First-principles data

CdCsNaS2 (space group I-4m2) / r²SCAN-L / hole mass (harmonic mean over directions): 0.920 m_e
CsK3Pb4O6 (space group R3) / LDA / hole mass (harmonic mean over directions): 0.292 m_e / energy of mixing from K2Pb2O3 and Cs2Pb2O3 in the I213 structure: 14.48 meV/atom
Al2As3Ga2Sb (space group Pmm2) / r2SCAN / hole mass (harmonic mean over directions): 0.181 m_e
AlAs2B2P (space group Imm2) / AK13 / hole mass (harmonic mean over directions): 0.293 m_e
HfS4Sr2 (space group I4/mmm) / LDA (remark: doubtful: the gap is so narrow that the bands may be inverted) / hole mass (harmonic mean over directions): 0.732 m_e
Ag2In2TeSe3 (space group C2) / HSE06 / hole mass (harmonic mean over directions): 0.232 m_e / energy of mixing from AgInTe2 and AgInSe2 in the I-42d structure: 7.113 meV/atom
Ga2SSeTe2Zn (space group P1) / MS-B86bl (remark: doubtful) / hole mass (harmonic mean over directions): 0.274 m_e
Ag2BeS4Si (space group I-42m) / LDA (remark: doubtful) / hole mass (harmonic mean over directions): 0.453 m_e